Compound & Space group & Case & Functional & Remark & Result \\
\hline
BiCaO$_6$SbTi & R3 & - & MS1 & doubtful: the cell and its end members may not have kept one structure & energy relative to the composition-weighted average of CaBi$_2$TiO$_6$ and CaSb$_2$TiO$_6$ in their R3 forms 30.78 meV/atom \\
Al$_2$NP & Pmc2$_1$ & -3% uniaxial strain along [010] & SevenNet-l3i5+D3(BJ) (machine-learned potential) & - & mean atomic volume 14.0 Å³/atom \\
Na2Ag2TiS4 & C222 & - & PBEsol & without LO-TO splitting & highest phonon wavenumber at q = 0 (without LO–TO splitting) 411 cm^-1 \\
IrKS$_2$ & R3m & -1.5% uniaxial strain along [0001] & r2SCAN & - & E(ε) − E(0) 1.284 meV/atom; stress along the uniaxial loading direction (positive for tension) -1.366 GPa \\